Calculated properties

In experiments on GaN (wurtzite, P63mc), the band gap is 3.44 eV (300 K). rock-salt GaN was studied in GW (G0W0 from PBE), where its calculated Eg equals 1.5 eV. Within LAK, Bi on the Hf site (Bi_Hf) (4-fold site) in Hf2SnSiO8 (I-4m2) (sublattice concentration 1/4) (remark: doubtful) is found to have a net spin magnetic moment per cell of 0.111 μB and a largest on-site spin moment of 0.023 μB.